DFT-r2SCAN run on ZrTi4N6 [Cmcm] (remark: metallic, and in good metals electrons carry most of the heat) finished: carrier thermal conductivity LσT at 300 K calculated with PBEsol = 9.9 W m⁻¹ K⁻¹, bulk/shear modulus ratio = 1.56, longitudinal sound velocity = 9.42 km/s, transverse sound velocity = 5.54 km/s, average acoustic velocity = 6.14 km/s, Debye temp. = 846 K, minimum phonon thermal conductivity = 2.4 W m⁻¹ K⁻¹
DFT-r2SCAN run on NbCuGe [I4/mmm] (remark: metallic, and in good metals electrons carry most of the heat) finished: electronic part of the thermal conductivity at 300 K derived from the electrical resistivity via the W–F law = 30 W m⁻¹ K⁻¹, bulk/shear modulus ratio = 2.07, longitudinal sound velocity = 5.83 km/s, transverse sound velocity = 3.16 km/s, average acoustic velocity = 3.53 km/s, Debye temp. = 428 K, minimum phonon thermal conductivity = 1.1 W m⁻¹ K⁻¹
DFT-r2SCAN run on CaLaSn2 [Amm2] (remark: metallic, and in good metals electrons carry most of the heat) finished: electronic part of the thermal conductivity at 300 K derived from the electrical resistivity via the W–F law = 8.3 W m⁻¹ K⁻¹, bulk/shear modulus ratio = 1.74, longitudinal sound velocity = 4.04 km/s, transverse sound velocity = 2.31 km/s, average acoustic velocity = 2.56 km/s, Debye temp. = 242 K, minimum phonon thermal conductivity = 0.49 W m⁻¹ K⁻¹
DFT-r2SCAN run on Pd3Cu [I4/mmm] (remark: metallic, and in good metals electrons carry most of the heat) finished: electronic part of the thermal conductivity at 300 K derived from the electrical resistivity via the W–F law = 48 W m⁻¹ K⁻¹, bulk/shear modulus ratio = 3.49, longitudinal sound velocity = 4.69 km/s, transverse sound velocity = 2.13 km/s, average acoustic velocity = 2.40 km/s, Debye temp. = 296 K, minimum phonon thermal conductivity = 0.85 W m⁻¹ K⁻¹